Simulation summary

[r2SCAN+rVV10] TaTiSe (P4/nmm): bulk modulus = 73 GPa
[r²SCAN] Al4CdAs3PSe (R3m), neutral aluminum vacancy (V_{Al}), μ_Al at the Al-rich limit: formation energy = 4.57 eV
[r²SCAN] CoFe3(1 0 0) (P4/mmm): adsorption energy of O by r2SCAN = -1.137 eV
[r²SCAN] CuY27B53 (P-6m2): volume = 12.3 Å³ per atom
[r2SCAN+rVV10] BaIn2Te2S2 (Cccm): volume = 33.4 Å³ per atom
[r²SCAN] V7RuLa8O32(1 1 1) (P1) (remark: may be polar): surface energy = 0.55 J/m²
[r²SCAN] CrAcSrO4 (I4mm): magnetic moment = 0.00 μB per atom
[RPBE] Nb3Te4(10-10) (P63/m): adsorption energy of H by RPBE = -0.87 eV, adsorption energy of N by RPBE = -1.67 eV, adsorption energy of H less that of N by RPBE = 0.792 eV